{"formula": "monoclinic Sc6BiSb3As2", "sg": "C2/m", "xc": "r2SCAN", "As NQCC (absolute value) [MHz]": 8.70, "highest ν_NQR(As) [MHz]": 4.43}